Calculated properties

Within PBE, tetragonal GeH [P42/mmc] is found to have a density of states within about 0.2 eV of the Fermi level of 0.284 states/eV per atom and a mean Fermi velocity of 11.31 10⁵ m/s.